Calculated properties

compound, space group, system, theory, remark, result, expt.
Ga4AsP3, No. 215, "Sb_As, site fraction 1/4", PBEsol, -, substitutional energy 0.78 eV, -
CdHgSeTe(11-20), No. 160, thickness t = 6.7 Å, AM05, -, electron affinity χ 3.92 eV, -
WMoGeSi3, No. 99, "Al_Ge, site fraction 1/4", PBE, -, substitutional energy -0.59 eV, -
SbP2, No. 11, -, PBE+D3(BJ), -, cell volume per atom 19.7 Å³/atom, -
Ba2GaVO6, No. 225, -, PBEsol, -, static k value 99.2, -
NbWSSe3, No. 156, "V_Se^{×} (site 2 of 3), 24 atoms per supercell", GFN1-xTB (tight binding), -, density of states N(E) averaged over approximately E_F ± 0.4 eV 0.613 states/eV per atom, -
BaSrZn2O2S2(010), No. 38, thickness t = 9.6 Å, PBEsol, -, average nearest-neighbor distance ⟨d_NN⟩ 2.188 Å; slab thickness between the outermost nuclei 8.309 Å; closest atom–atom distance 1.846 Å, -
Zr3TaC4, No. 221, -, r2SCAN+SOC, -, density of states N(E) averaged over approximately E_F ± 0.4 eV 0.215 states/eV per atom, -
VOCl, Pmmn, "sheet, 2 layers", PBE+U, -, ionisation energy 6.85 eV, -
Bi15Sb, No. 160, -, r2SCAN+D3(BJ), doubtful, density of states N(E) averaged over approximately E_F ± 0.4 eV 0.129 states/eV per atom, -
Mg2SSe(11-20), No. 160, thickness t = 10.3 Å, HSE06, -, calculated bandgap 3.77 eV, -
PbSnS2(010), No. 38, thickness t = 4.1 Å, r²SCAN, -, ionisation energy 5.25 eV, -
HfTiO4(100), No. 113, thickness t = 9.5 Å, PBE, -, surface energy σ 0.83 J/m^2, -
ilmenite-type LiNbO3, R-3, -, PBE, -, calculated bandgap 3.98 eV, LiNbO3 (R3c): optical gap = 3.78 eV
TaC, No. 139, "V_C^{×}, biaxial ε_∥ = -1.6% on (001), 32 atoms/cell", PBEsol, -, density of states N(E) averaged over approximately E_F ± 0.4 eV 0.317 states/eV per atom, -
alpha-Si3N4, No. 159, "C_N (site 4 of 4), site fraction 1/16", LDA, -, lattice constant a 7.774 Å; cell parameter along the c axis 5.611 Å; mean distance between the dopant and its 3 nearest neighbours 1.803 Å; change in average atomic volume 0.999 %, -
ZrPtP2F2, No. 6, -, LDA, doubtful: it includes the strain energy of another functional's geometry, E_form -1.69 eV/atom, -
HfSiO4(100), No. 119, thickness t = 3.7 Å, HSE06@PBE, -, calculated bandgap 5.51 eV, bulk HfSiO4 (amorphous): band gap = 6.0 eV
hexagonal LaCl3, No. 176, "Se_Cl, site fraction 1/18", MACE-MPA-0 (machine-learned potential), -, substitutional energy 2.26 eV, -
TaSnSe4, P2/m, "sheet, 2 layers", LDA, -, electron work function 5.59 eV, -
Sc4SnO8, No. 12, -, PBEsol, -, lattice constant a 12.90 Å; lattice parameter b 3.260 Å; cell parameter along the c axis 10.15 Å, -
NiSi(001), No. 59, thickness t = 4.7 Å, PBE, doubtful: it includes the strain energy of another functional's geometry, surface energy σ 1.67 J/m^2, -
Mn4CoNi3Al4Si4, No. 215, -, PBE, -, E_form -0.42 eV/atom, -
YSc2N3, No. 47, -, PBEsol, -, lattice constant a 3.254 Å; lattice parameter b 4.616 Å; cell parameter along the c axis 9.783 Å, -